antiperovskite Ca3SnO (space group Pm-3m), Sb substituting for Ca, 1 in 21 / PBEsol / theoretical highest occupied to lowest unoccupied eigenvalue gap: 0.000 eV